Within r2SCAN+rVV10, a C atom (bonded to N and 2 C; one of 2 alike) of intact adsorbed benzotriazole on fluorinated monoclinic HfO2(-111) with a surface F density of 18.3 × 10¹⁴ cm⁻² (coverage 0.76 per nm²) (remark: the surface is metastable, as it has a lower form; a bond of the surface opens) is found to have a bond length C-N of 1.36 Å, a shortest bond length C-C of 1.40 Å, a longest bond length C-C of 1.41 Å and a height above the adsorbate-free surface's top heavy atom of 1.1 Å.
A C atom (in C10H24N3W; bonded to N and 3 C; one of 2 alike) of reacted W(NtBu)2(NMe2)2 (split into C10H24N3W (on Al and N) and C2H6N (on Al)) on pristine AlN(10-10) (coverage 0.59 per nm²) was studied in r2SCAN+rVV10 (remark: other products may be lower), where its bond length C-N equals 1.48 Å, its shortest bond length C-C equals 1.52 Å, its longest bond length C-C equals 1.54 Å and its height above the adsorbate-free surface's top heavy atom equals 3.0 Å.